First-principles data

## Sr2AuAs [R-3m]
GGA-PBEsol results
elastic stiffness coefficient c44: 29.28 GPa
VRH Poisson's ratio: 0.280
aggregate compressional wave velocity VP: 2.880 km s⁻¹
polycrystalline transverse sound velocity: 1.591 km s⁻¹
θD^el: 168.5 K

## RbMgTeI [P3m1]
PET-OMAD-S (machine-learned potential) results
elastic stiffness coefficient c44: 4.88 GPa
VRH Poisson's ratio: 0.346
aggregate compressional wave velocity VP: 2.772 km s⁻¹
polycrystalline transverse sound velocity: 1.346 km s⁻¹
θD^el: 132.5 K

## Nb2TaMo2 [I4/mmm]
PET-OMat-S (machine-learned potential) results
elastic stiffness coefficient c44: 39.07 GPa
VRH Poisson's ratio: 0.388
aggregate compressional wave velocity VP: 5.005 km s⁻¹
polycrystalline transverse sound velocity: 2.139 km s⁻¹
θD^el: 278.9 K

## ZrTiPd [I4mm]
EAM (force field) results
remark: doubtful: it relaxed to a cell whose proportions differ from the given one's by over 8%
elastic stiffness coefficient c44: 67.82 GPa
VRH Poisson's ratio: 0.412
aggregate compressional wave velocity VP: 4.952 km s⁻¹
polycrystalline transverse sound velocity: 1.915 km s⁻¹
θD^el: 242.9 K

## Cd3HgSTe3 [R3m]
PET-OMAD-S (machine-learned potential) results
elastic stiffness coefficient c44: 11.52 GPa
VRH Poisson's ratio: 0.362
aggregate compressional wave velocity VP: 3.131 km s⁻¹
polycrystalline transverse sound velocity: 1.457 km s⁻¹
θD^el: 154.2 K

## Co2HfGe2 [I4/mmm]
PET-OMat-S (machine-learned potential) results
elastic stiffness coefficient c44: 70.23 GPa
VRH Poisson's ratio: 0.324
aggregate compressional wave velocity VP: 5.006 km s⁻¹
polycrystalline transverse sound velocity: 2.557 km s⁻¹
θD^el: 349.6 K

## Rb2CdZnBi2 [P-6m2]
GGA-PBEsol results
elastic stiffness coefficient c44: 8.97 GPa
VRH Poisson's ratio: 0.240
aggregate compressional wave velocity VP: 2.623 km s⁻¹
polycrystalline transverse sound velocity: 1.533 km s⁻¹
θD^el: 151.5 K

## SrCu2Te2 [I4/mmm]
PET-MAD-S 1.6+D3(BJ) (machine-learned potential) results
remark: doubtful: the cell is unstable against strain in DFT
elastic stiffness coefficient c44: 5.38 GPa
VRH Poisson's ratio: 0.375

## B2Al4P5As [P3m1]
SevenNet-0 (machine-learned potential) results
elastic stiffness coefficient c44: 29.22 GPa
VRH Poisson's ratio: 0.332
empirically predicted hardness HV: 5.163 GPa
aggregate compressional wave velocity VP: 7.011 km s⁻¹
polycrystalline transverse sound velocity: 3.514 km s⁻¹
θD^el: 448.1 K

## Cs2AgRhCl6 [Fm-3m]
GGA-PBEsol results
elastic stiffness coefficient c44: 15.66 GPa
VRH Poisson's ratio: 0.324
aggregate compressional wave velocity VP: 3.581 km s⁻¹
polycrystalline transverse sound velocity: 1.826 km s⁻¹
θD^el: 208.1 K

## CaMg2P2 [P-3m1]
PET-MAD-S 1.6 (machine-learned potential) results
elastic stiffness coefficient c44: 48.54 GPa
highest phonon frequency at q = 0 for the cell used in the calculation: 330.9 cm⁻¹
VRH Poisson's ratio: 0.180
aggregate compressional wave velocity VP: 7.107 km s⁻¹
polycrystalline transverse sound velocity: 4.441 km s⁻¹
θD^el: 523.6 K

## Ca2CdSi [Fm-3m]
HSE results
elastic stiffness coefficient c44: 33.15 GPa
VRH Poisson's ratio: 0.214
aggregate compressional wave velocity VP: 4.641 km s⁻¹
polycrystalline transverse sound velocity: 2.798 km s⁻¹
θD^el: 313.4 K